compound & symmetry & theory & remark & volume [Å³ per atom] \\
\hline
NbWMo3 & Cmcm & PBEsol & doubtful: it relaxed to a cell whose proportions differ from the given one's by over 8% & 15.8 \\